Computed values

## Fe3Ni4Hg (Pmmm)
WC results
average DOS within approximately ±0.2 eV of the Fermi level: 0.812 states/eV per atom
spin polarisation in the vicinity of the Fermi level: -54.95 %
maximum local spin moment: 2.785 μ_B

## rhombohedral Pb2F3Cl (#160)
DFT (r2SCAN) results
orientationally averaged electronic relative permittivity ε_r,∞: 3.423
static refractive index n(0) averaged over directions: 1.850
birefringence (n_e − n_o): 0.019

## PtNi3Ti2Si2 (Pm), +1.2% uniaxial strain along [001]
rSCAN results
average DOS within approximately ±0.2 eV of the Fermi level: 0.435 states/eV per atom

## AsS (Fm-3m)
MACE-MPA-0 (machine-learned potential) results
E_form: 0.22 eV/atom
measured: AsS (realgar (β)): formation enthalpy = -30.9 kJ/mol (298 K)